DFT results

## amorphous oxide of Ga and Zn in the atomic ratio 5:1, O atom (bonded to 4 Ga; to 3 Ga without the defect; 2.53 Å from the defect) at an O vacancy holding two H (charge 0; as two H on metals; the missing O was bonded to 3 Ga; nearest metals Ga at 1.8 Å, Ga at 2.1 Å, Ga at 2.2 Å, Ga at 3.1 Å and Zn at 3.4 Å)
HSE06 on r²SCAN geometries results
remark: such values missed their lab check; a learned potential made the glass; the sign means little, as η is near 1
NQCC C_Q for ¹⁷O: -1.66 MHz

## ferroelectric orthorhombic hafnium oxide, N_O–Sc_Hf center, charge +3, spin 1/2, on the O site with 3 Hf at a mean 2.10 Å, about C1 symmetry, nucleus: O with 4 Hf at 2.11 to 2.34 Å, 3.61 Å from the atom with the most spin
r²SCAN on HSE06 geometries results
remark: the electron may be partly the host's own
oxygen-17 quadrupole coupling constant (QCC): 0.97 MHz
net spin within the atom's Voronoi cell: 0.010 electrons

## Si0.5Ge0.5(100), with OH on each dimer's Si and H on its Ge, on alternate sides of the row, Hf atom (bonded to 4 N, and to O of the surface) of intact adsorbed Hf(NMe2)4, coverage 0.82 per nm²
r²SCAN ΔSCF on r²SCAN+rVV10 geometries results
remark: its lab check passed, but had no case like this; one random arrangement of the alloy; its calibration, in a metal, may not carry over; at best metastable, as a reacted form is lower; less sure, as electrons probably drifted into a level that the hole pulls down; less sure for a transition metal in a compound
BE(Hf 4f7/2) relative to E_vac of the surface prior to adsorption (single-line experimental calibration): 20.10 eV

## germanium-I, Sb_Ge–F_i center, at the measured lattice, charge 0, atom: Ge with 3 Ge at 2.43 to 2.46 Å, 1 Sb at 2.62 Å and 1 F at 2.92 Å, 2.6 Å from the defect
r²SCAN ΔSCF results
remark: such values missed their lab check; one k-point can split like atoms by about 0.3 eV
Ge 2p core-level shift relative to the perfect crystal: 0.09 eV
Ge 2p BE shift due to initial-state effects, relative to the perfect lattice: 0.11 eV
screening contribution to the Ge 2p binding-energy shift with respect to the pristine crystal: -0.02 eV

## wurtzite-type AlN with zinc substituted on 8.33% and hafnium on 8.33% of the cation sites, (0001) film at +1% biaxial strain, one quasi-random Al40Zn4Hf4N48 cell, uniform polarization reversal through the layered hexagonal structure
r²SCAN+rVV10 results
mean displacement of the anion sublattice relative to the cation sublattice: 1.100 Å
effective charge of an anion over its travel: -3.00 e

## Ru at the Cu(111)/α-Al2O3(0001) coincidence interface with O-terminated α-Al2O3, one solute atom per 0.72 nm², matched at 13:4 surface cells, rotated by 13.9°, Al2O3 strained by -4.2% and -4.2%
RPBE results
remark: the same calculation in r2SCAN missed its lab check; an idealized interface, with no sites tried inside the Al2O3; the host has moments that may be an artifact; may depend strongly on the coverage; the conductor would break within itself first; the fracture surfaces are metastable; the bare oxygen-rich face may have a lower form
Δ(2γ_int) per solute atom in the Rice-Wang model, solute on the Cu fracture surface (negative = embrittling): 0.93 eV

## Si–F bond cleavage in Si(OH)3-F by OH⁻ in aqueous solution, no further explicit waters, etchant at 1 mol/L, associative path
PBE0-D3(BJ)/SMD//B3LYP-D4 results
remark: this method missed its lab check; the change with temperature is unreliable; with so few waters the barrier may be far off
log10 of the pseudo-first-order Eyring rate constant per bond in s⁻¹ at 80 °C and 1 mol/L etchant: 3.9

## dissociation of Ta(CH3)3Cl2* into Ta(CH3)3Cl* and Cl* on the Al-terminated Al3Ta(110) surface precovered with 17.2 Al atoms/nm², 1.4 nm² cell
RPBE//rev-vdW-DF2 results
saddle-point energy with respect to the gaseous reactant: 0.97 eV

## protolytic ligand substitution of In(CH3)3(g) with (CH3)2NNH2(g) that produces In(CH3N(CH3)NH)(CH3)2(g) and releases CH4(g)
PW6B95-D3(BJ)//ωB97X-D3(BJ) results
remark: the same calculation in ωB97M-V missed its lab check on activation energies
298 K activation enthalpy for the singlet channel measured from the separated-reactant asymptote: 62.9 kJ mol⁻¹

## amorphous oxide of In and Zn in the atomic ratio 5:1, O atom (bonded to 4 In; 2.32 Å from the defect) at an O vacancy (charge +2; the missing O was bonded to 4 In; nearest metals In at 1.8 Å, In at 2.4 Å, In at 2.9 Å, In at 3.0 Å and Zn at 3.2 Å)
r²SCAN results
remark: not checked against measurements; a learned potential made the glass; without the cell's charged background, about 0.2 eV higher per unit of positive charge; with the core hole its sign may differ
O 1s binding energy shift in the initial-state approximation, relative to the O mean in the pristine film: 0.32 eV
initial-state O 1s core-level shift (CLS) from the same atom's binding energy in the pristine structure: 0.21 eV

## reaction Ir(EtCp)* + H* → Ir* + EtCpH* on Ir(211), EtCpH: 1-ethylcyclopentadiene
harmonic transition-state theory on r²SCAN+rVV10//rev-vdW-DF2 results
remark: the same calculation in rev-vdW-DF2 missed its lab check on barriers; an adsorbate's ring lies on the surface, and has nearly left its metal; the saddle is only one stage's, and another may be higher; DFT didn't follow the whole path
log10 of the forward rate coefficient in s⁻¹ per surface site at 200 °C, for unit coverages of the reactants: -3.6
log10 of the forward rate coefficient in s⁻¹ per surface site at 300 °C, for unit coverages of the reactants: -0.6
log10 of the forward rate coefficient in s⁻¹ per surface site at 400 °C, for unit coverages of the reactants: 1.5

## reaction Rh(acac)(cod)* → Rh(cod)* + acac* on Rh(211) precovered with 7.9 NH per nm², 1.78 nm² cell, acac: acetylacetonate, cod: 1,5-cyclooctadiene
rev-vdW-DF2 results
remark: this method missed its lab check on clean surfaces' barriers; the clean surface was searched harder than the layer; it binds differently on the clean surface
difference in gas-referenced transition-state energy between the covered and clean surfaces (covered − clean): 2.92 eV

## breaking of the germanium–silicon bond of Ge(OH)3-SiH3, a cluster mimicking SiGe, by the F⁻ anion with the NH4⁺ cation in water, 3 further explicit waters, etchant at 1 mol/L, its parts already together, associative path
ωB97M-V/C-PCM//B3LYP-D4 results
remark: this method missed its lab check; ωB97M-V's barriers for Ge and SiGe are far above those from measured etch rates
overall free-energy barrier ΔG‡ (25 °C, largest climb from the reactants or any earlier minimum): 140.7 kJ mol⁻¹
log10 of the per-bond transition state theory rate in s⁻¹ at 25 °C with 1 M preformed etchant complex: -11.9

## zinc-blende ZnSe, point defect H_i, net spin 0 μB at charge +1 and 1 μB at charge 0
DD-r²SCAN results
remark: a lower electronic state was found; one charge is never the lowest (negative U); from an extrapolated curve; such values missed their lab check
lattice relaxation energy in charge state 0, starting from the relaxed structure of charge state +1: 1.52 eV

## (010)-oriented β-Ga2O3 with a hydroxylated surface (terminal OH: 5.8 × 10¹⁴ cm⁻², bridging OH: 5.8 × 10¹⁴ cm⁻²), C atom (in C2H6GaO; bonded to 3 H and Ga) of the adsorbed product of the step O-GaMe2* + N2O → O-GaMe(OMe)* + N2 (earlier: GaMe3 binds at O-H and loses Me as CH4), coverage 0.73 per nm²
r²SCAN ΔSCF on r²SCAN+rVV10 geometries results
remark: not checked against measurements; the product may have lower forms
C 1s binding energy shift with respect to C bound to 3 H and one Ga in gaseous trimethylgallium: 0.10 eV
initial-state part of the C 1s binding-energy shift relative to C bonded to 3 H and Ga in gas-phase GaMe3: 1.07 eV
final-state (screening) contribution to the C 1s core-level shift relative to C bonded to 3 H and Ga in gaseous GaMe3: -0.97 eV

## (101) face of alpha-cristobalite SiO2 carrying 4.9 hydroxyls per square nanometre as single silanols, O atom (in C3H9O4Si; bonded to O and Si; accepting an H bond from O) of the adsorbed product of the step O-SiHMe(OEt)* + O3 → O-SiMe(OEt)(OOOH)* (earlier: SiHMe(OEt)2 binds at O-H and loses OEt as EtOH), coverage 0.61 per nm²
r²SCAN+rVV10 results
remark: the product may have lower forms
bonded O–O distance: 1.48 Å
O-Si bond distance: 1.68 Å
length of the hydrogen bond accepted from oxygen, measured between H and the acceptor: 1.76 Å
height above the topmost non-hydrogen atom of the adsorbate-free surface: 1.4 Å